Q: What does HSE06+BSE give for Ni2In-type SrF2 (under 12 GPa)?
A: The spectral reflectance at 589 nm is 6.306 %, the refractive index at 589 nm is 1.671, the refractive index at 193 nm is 1.882 and the extinction coefficient at 193 nm is 0.000.
As measured, SrF2 (Fm-3m) at ambient pressure has a refractive index of 1.413 (single crystal, at 5000 nm).

Task: estimate the v2-sregTM result for L12 Pd3Pb.
Answer: spectral reflectance at 589 nm 69.50 %, refractive index at 589 nm 3.000, extinction coefficient at 589 nm 4.831, refractive index at 193 nm 1.174 and extinction coefficient at 193 nm 1.771

Q: What does PBEsol give for Ta2WSi3C6 (P3m1)?
A: The spectral reflectance at 589 nm is 30.20 %, the refractive index at 589 nm is 2.712, the refractive index at 193 nm is 2.554 and the extinction coefficient at 193 nm is 2.122.

Task: estimate the LDA result for rhombohedral graphite (C) (R-3m) (+2% [0001] uniaxial strain).
Answer: spectral reflectance at 589 nm 27.87 %, refractive index at 589 nm 2.577, extinction coefficient at 589 nm 1.224, refractive index at 193 nm 0.924 and extinction coefficient at 193 nm 0.450
Measurements on unstrained C (diamond, Fd-3m) find a refractive index of 2.417 (visible light).

Q: What does PBEsol give for Ru2Co3Rh (Pmm2)?
A: The spectral reflectance at 589 nm is 76.05 %, the refractive index at 589 nm is 3.011, the extinction coefficient at 589 nm is 5.848, the refractive index at 193 nm is 0.931 and the extinction coefficient at 193 nm is 2.187.

Q: What does PBEsol give for Cu2AgAsSeS3 (Cm) (remark: doubtful)?
A: The spectral reflectance at 589 nm is 32.43 % and the extinction coefficient at 589 nm is 0.925.

Task: estimate the r2SCAN result for Ni5ZnAl2 (Cmmm).
Answer: spectral reflectance at 589 nm 63.73 %, refractive index at 589 nm 2.217, extinction coefficient at 589 nm 3.755, refractive index at 193 nm 1.737 and extinction coefficient at 193 nm 1.922

Task: estimate the r2SCAN-L result for Sc5GeS4 (I4/m).
Answer: spectral reflectance at 589 nm 31.70 %, refractive index at 589 nm 2.523, extinction coefficient at 589 nm 1.538, refractive index at 193 nm 1.949 and extinction coefficient at 193 nm 1.702

Q: What does TPSS give for SnAsTe3 (P21/m)?
A: The spectral reflectance at 589 nm is 56.18 %, the refractive index at 589 nm is 4.082, the extinction coefficient at 589 nm is 3.382, the refractive index at 193 nm is 0.850 and the extinction coefficient at 193 nm is 1.910.

Task: estimate the TPSS result for Nb3W4Mo (P4/mmm).
Answer: spectral reflectance at 589 nm 57.90 %, refractive index at 589 nm 3.439, extinction coefficient at 589 nm 3.602, refractive index at 193 nm 0.976 and extinction coefficient at 193 nm 3.092

Q: What does rev-vdW-DF2 give for CdAl2GeO6 (P-3m1) (on the lattice of ZnAl2GeO6)?
A: The spectral reflectance at 589 nm is 10.51 %, the refractive index at 589 nm is 1.958, the extinction coefficient at 589 nm is 0.047, the refractive index at 193 nm is 2.192 and the extinction coefficient at 193 nm is 0.518.

Q: What does HSE06+BSE give for Sr2SeI2 (P-3m1)?
A: The spectral reflectance at 589 nm is 15.45 % and the refractive index at 589 nm is 2.295.

Task: estimate the PBEsol result for Ga4NP3 (P3m1) (+2% [1-100] uniaxial strain).
Answer: spectral reflectance at 589 nm 31.28 %, refractive index at 589 nm 3.520, extinction coefficient at 589 nm 0.244, refractive index at 193 nm 1.476 and extinction coefficient at 193 nm 2.783

Q: What does MGGAC give for Ta5AgIn4 (P4/mmm)?
A: The spectral reflectance at 589 nm is 51.01 %, the refractive index at 589 nm is 2.618, the extinction coefficient at 589 nm is 2.878, the refractive index at 193 nm is 2.000 and the extinction coefficient at 193 nm is 2.565.

Task: estimate the PBEsol result for Zr2Ta3Cr (R-3m) (+1.2% [1-100] uniaxial strain).
Answer: spectral reflectance at 589 nm 61.67 %, refractive index at 589 nm 4.035, extinction coefficient at 589 nm 4.094, refractive index at 193 nm 1.386 and extinction coefficient at 193 nm 2.693

Task: estimate the PBEsol result for NiRu7 (P-6m2).
Answer: spectral reflectance at 589 nm 70.92 %, refractive index at 589 nm 4.813, extinction coefficient at 589 nm 5.693, refractive index at 193 nm 0.730 and extinction coefficient at 193 nm 2.652